| Formula | Case | Theory | Remark | Result |
|---|---|---|---|---|
| a-SiO2 functionalized with OH at 4.1 groups/nm² | N atom (in C2H8N, which has no bond to the surface; bonded to 2 H and 2 C; donating 2 H bonds to O) of reacted HNMe2 (turned into C2H8N (with H from the slab, with no bond to the surface)), surface coverage 0.69 nm⁻² | r2SCAN ΔSCF on r2SCAN+rVV10 geometries | its lab check passed, but had no case like this; one small patch, and a learned potential made the glass; the surface is metastable, as it has a lower form; other products may be lower | core-level N 1s binding energy (from the vacuum level of the adsorbate-free surface, calibrated to one measured line) 406.92 eV |
| gaseous tris(dimethylamino)(methyl)silane (SiMe(NMe2)3) | N atom (bonded to 2 C and Si; one of 3 alike), isolated, in vacuum | r2SCAN ΔSCF on r2SCAN+rVV10 geometries | - | core-level N 1s binding energy (from the vacuum level, calibrated to one measured line) 403.61 eV; core-level N 1s binding-energy shift (relative to N bonded to 3 H in gaseous NH3) -1.91 eV; initial-state part of the N 1s shift (relative to N bonded to 3 H in gaseous NH3) -0.18 eV; final-state (screening) part of the N 1s shift (relative to N bonded to 3 H in gaseous NH3) -1.73 eV |
| bare Rh(111) | N atom (in H3N2; bonded to 2 H and N, and to Rh of the surface) of the adsorbed product of the step N2H4 → NHNH2* + H* (N2H4 dissociates at a bond to H), coverage 1.01 per nm² | PBEsol ΔSCF on r2SCAN+rVV10 geometries | the product may have lower forms | core-level N 1s binding energy (from the Fermi level, calibrated to one measured line) 400.55 eV |
| β-Si3N4(0001) termination carrying 6.0 NH2 + 6.0 NH per nm² | surface N atom (bonded to 2 H and Si, and to Hf of the adsorbate; donating an H bond to N; level with the adsorbate-free surface's top heavy atom; one of 2 alike) beside the adsorbed product of the step Hf-N-H* + WF6 → Hf-N-WF5* + HF (earlier: HfCl4 binds at N-H and loses Cl as HCl, then NH3 replaces the grafted group's Cl with NH2, releasing HCl (three times)), surface coverage 0.67 nm⁻² | HSE06 ΔSCF on r2SCAN+rVV10 geometries | its lab check passed, but had no case like this; the product may have lower forms | core-level N 1s binding energy (from the vacuum level of the adsorbate-free surface, calibrated to one measured line) 402.66 eV; core-level N 1s binding-energy shift (relative to the substrate's own line) 2.23 eV |
| NH2/H-terminated GaN(10-10) (one NH2 on each top-layer Ga, one H on each top-layer N) | surface N atom (bonded to H and Ga, and to Hf of the adsorbate; accepting an H bond from N, donating an H bond to N; level with the adsorbate-free surface's top heavy atom) beside the adsorbed product of the step N-H* + HfCl4 → N-HfCl3* + HCl, surface coverage 1.01 nm⁻² | r2SCAN ΔSCF on r2SCAN+rVV10 geometries | its lab check passed, but had no case like this; the product may have lower forms | core-level N 1s binding energy (from the vacuum level of the adsorbate-free surface, calibrated to one measured line) 400.85 eV; core-level N 1s binding-energy shift (relative to the substrate's own line) -0.22 eV; initial-state part of the N 1s shift (relative to the substrate's own line) -0.85 eV; final-state (screening) part of the N 1s shift (relative to the substrate's own line) 0.63 eV |
| TiN(001)/a-HfO2/a-SiO2/TiN(001) with 1.7 nm⁻² of excess O | N atom (bonded to 5 Ti at 2.08 to 2.14 Å; in the electrode's outer plane against the amorphous SiO2) in a stack | LAK ΔSCF on r2SCAN geometries | atoms' shifts narrowly missed their lab check; one small model of the interface | core-level N 1s binding energy (from the Fermi level, calibrated to one measured line) 396.49 eV; core-level N 1s binding-energy shift (relative to the mean line inside the electrode) -0.63 eV |
| clean amorphous InGaZnO4 | N atom (bonded to 2 C and Zr) of intact adsorbed ZrCp(NMe2)3, surface coverage 0.86 nm⁻² | r2SCAN ΔSCF on r2SCAN+rVV10 geometries | its lab check passed, but had no case like this; one small patch, and a learned potential made the glass; at best metastable, as a reacted form is lower | core-level N 1s binding energy (from the vacuum level of the adsorbate-free surface, calibrated to one measured line) 403.31 eV |
| clean m-ZrO2(-111) | N atom (in C3H10NSi; bonded to H and Si, and to 2 Zr of the surface) of reacted SiMe3(NHSiMe3) (split into C3H9Si (on O) and C3H10NSi (on Zr)), surface coverage 0.75 nm⁻² | PBEsol ΔSCF on r2SCAN+rVV10 geometries | its lab check passed, but had no case like this; other products may be lower | core-level N 1s binding energy (from the vacuum level of the adsorbate-free surface, calibrated to one measured line) 402.03 eV |
| clean (110) surface of molybdenum | N atom (bonded to 2 C and Hf, and to Mo of the surface; one of 3 alike) of intact adsorbed HfCp(NMe2)3, surface coverage 0.89 nm⁻² | PBEsol ΔSCF on r2SCAN+rVV10 geometries | its lab check passed, but had no case like this | core-level N 1s binding energy (from the Fermi level, calibrated to one measured line) 399.05 eV |
| clean (0001) surface of ruthenium | N atom (in C2H6N; bonded to 2 C, and to 2 Ru of the surface; one of 2 alike) of the adsorbed product of the step Ti(NMe2)3* → Ti(NMe2)2* + NMe2* (earlier: Ti(NMe2)4 dissociates at its bond to NMe2), surface coverage 0.99 nm⁻² | r2SCAN ΔSCF on r2SCAN+rVV10 geometries | its lab check passed, but had no case like this; the product may have lower forms | core-level N 1s binding energy (from the Fermi level, calibrated to one measured line) 398.49 eV |
| pristine TiN (100) facet | N atom (in C4H12NSi; bonded to 2 C and Si, and to Ti of the surface) of the adsorbed product of the step SiMe2(NMe2)2 → SiMe2(NMe2)* + NMe2*, surface coverage 0.86 nm⁻² | RPBE ΔSCF on r2SCAN+rVV10 geometries | its lab check passed, but had no case like this; the product may have lower forms; the hole is probably overscreened in this small cell | core-level N 1s binding energy (from the Fermi level, calibrated to one measured line) 399.44 eV; core-level N 1s binding-energy shift (relative to the substrate's own line) 2.22 eV |
| Si(100)-(2×1), with one H on each dimer atom | N atom (in C3CoNO4; bonded to O and Co, and to Si of the surface) of reacted Co(CO)3(NO) (inserted into a surface Si-Si bond), coverage 0.85 per nm² | PBEsol ΔSCF on r2SCAN+rVV10 geometries | its lab check passed, but had no case like this; other products may be lower; less sure, as electrons probably drifted into a level that the hole pulls down | core-level N 1s binding energy (from the vacuum level of the adsorbate-free surface, calibrated to one measured line) 403.51 eV |
| bare cubic TaN(100), distorted | surface N atom (bonded to 4 Ta, and to Al of the adsorbate; 0.3 Å above the adsorbate-free surface's top heavy atom) beside intact adsorbed AlCl3, coverage 0.65 per nm² | RPBE ΔSCF on r2SCAN+rVV10 geometries | its lab check passed, but had no case like this; the thin slab distorts; the surface is metastable, as it has a lower form; the slab is probably too thin, so it may be 0.4 eV off | core-level N 1s binding energy (from the Fermi level, calibrated to one measured line) 397.76 eV; core-level N 1s binding-energy shift (relative to the substrate's own line) -0.69 eV |
| a-HfO2 functionalized with OH at 6.7 groups/nm² | N atom (bonded to 2 C and Hf) of intact adsorbed HfCp(NMe2)3, surface coverage 0.84 nm⁻² | r2SCAN ΔSCF on r2SCAN+rVV10 geometries | its lab check passed, but had no case like this; one small patch, and a learned potential made the glass; at best metastable, as a reacted form is lower; a bond of the surface opens | core-level N 1s binding energy (from the vacuum level of the adsorbate-free surface, calibrated to one measured line) 402.19 eV |
| pristine AlN (10-10) facet | surface N atom (bonded to 3 Al, and to Ga of the adsorbate; 0.1 Å above the adsorbate-free surface's top heavy atom) beside intact adsorbed GaMe3, surface coverage 1.08 nm⁻² | PBEsol ΔSCF on r2SCAN+rVV10 geometries | its lab check passed, but had no case like this; partly dissociated, with a bond stretched by over 18%; at best metastable, as a reacted form is lower | core-level N 1s binding energy (from the vacuum level of the adsorbate-free surface, calibrated to one measured line) 401.76 eV; core-level N 1s binding-energy shift (relative to the substrate's own line) 0.40 eV |
| Si3N4/GaN stack with interfaces on the polar GaN faces | mean line of the regular N atoms inside the GaN in a stack | PBEsol ΔSCF on HSE06 geometries | one small model of the interface | core-level N 1s binding energy (from the valence band maximum of GaN, calibrated to one measured line) 396.15 eV |
| non-crystalline HfO2 confined between the (001) faces of two TiN electrodes | N atom (bonded to 6 Ti at 2.11 to 2.13 Å; 4.2 Å into the electrode from the electrode's outer plane) in a stack | PBEsol ΔSCF on r2SCAN geometries | atoms' shifts narrowly missed their lab check; one small model of the interface; the stack has a lower, rebuilt form | core-level N 1s binding energy (from the Fermi level, calibrated to one measured line) 397.36 eV; core-level N 1s binding-energy shift (relative to the mean line inside the electrode) 0.00 eV; initial-state part of the N 1s shift (relative to the mean line inside the electrode) 0.00 eV; final-state (screening) part of the N 1s shift (relative to the mean line inside the electrode) 0.00 eV |
| clean (110) surface of tungsten | N atom (bonded to 4 W of the surface) of adsorbed atomic N, surface coverage 0.88 nm⁻² | r2SCAN ΔSCF on r2SCAN+rVV10 geometries | its lab check passed, but had no case like this | core-level N 1s binding energy (from the Fermi level, calibrated to one measured line) 396.68 eV |
| pristine RuAl (110) facet | N atom (bonded to 2 C and Zr, and to Al of the surface) of intact adsorbed ZrCp(NMe2)3, surface coverage 1.00 nm⁻² | PBEsol ΔSCF on r2SCAN+rVV10 geometries | its lab check passed, but had no case like this | core-level N 1s binding energy (from the Fermi level, calibrated to one measured line) 398.56 eV |
| gaseous 1,3-dimethylimidazol-2-ylidene (IMe) | N atom (bonded to 3 C; one of 2 alike), isolated, in vacuum | RPBE ΔSCF on r2SCAN+rVV10 geometries | - | core-level N 1s binding energy (from the vacuum level, calibrated to one measured line) 405.73 eV; core-level N 1s binding-energy shift (relative to N bonded to 3 H in gaseous NH3) 0.21 eV |
| bare Ir(111) | N atom (in H3NSi3; bonded to 3 Si, and to Ir of the surface) of reacted trisilylamine (split into H3NSi3 (on Ir) and 6 × H (on Ir)), coverage 0.98 per nm² | r2SCAN ΔSCF on r2SCAN+rVV10 geometries | its lab check passed, but had no case like this; other products may be lower | core-level N 1s binding energy (from the Fermi level, calibrated to one measured line) 397.47 eV |
| adsorbate-free CoSi2(111) cut to expose an intact Si-Co-Si sandwich layer | N atom (bonded to 2 C and Si, and to Si of the surface; one of 2 alike) of intact adsorbed SiH2(NMe2)2, surface coverage 0.91 nm⁻² | RPBE ΔSCF on r2SCAN+rVV10 geometries | its lab check passed, but had no case like this; partly dissociated, with a bond stretched by over 18% | core-level N 1s binding energy (from the Fermi level, calibrated to one measured line) 398.73 eV |
| gaseous 1-dimethylamino-2-propanol (Hdmap) | N atom (bonded to 3 C), isolated, in vacuum | PBEsol ΔSCF on r2SCAN+rVV10 geometries | - | core-level N 1s binding energy (from the vacuum level, calibrated to one measured line) 405.12 eV; core-level N 1s binding-energy shift (relative to N bonded to 3 H in gaseous NH3) -0.40 eV |